GaCdAgTe3 in #9; r2SCAN+rVV10; magnetic moment: 0.00 μB/atom
InPdEr in #189; r2SCAN+rVV10 (remark: 4f moments left out); magnetic moment: 0.00 μB/atom
Mn2Ir in Cmcm; r²SCAN; magnetic moment: 0.00 μB/atom
TlBiTe2 in R-3m; r²SCAN; magnetic moment: 0.00 μB/atom
Ta16ZrAl7O48 in #69; r²SCAN; magnetic moment: 0.01 μB/atom
Zr3SiC2 in #194; r²SCAN; magnetic moment: 0.00 μB/atom
WHf7O16 in #1; r²SCAN; magnetic moment: 0.00 μB/atom
Au2Pd3 in #11; r²SCAN (remark: the magnetic order is undecided); magnetic moment: 0.08 μB/atom
Nb3SI4Cl3 in #156; r2SCAN+rVV10; magnetic moment: 0.00 μB/atom
AuLa4Te3 in #65; r2SCAN+rVV10 (remark: the magnetic order is undecided); magnetic moment: 0.08 μB/atom
MgPrGe in #129; r²SCAN (remark: 4f moments left out); magnetic moment: 0.27 μB/atom
MoYO3 in #148; r2SCAN+U; magnetic moment: 0.00 μB/atom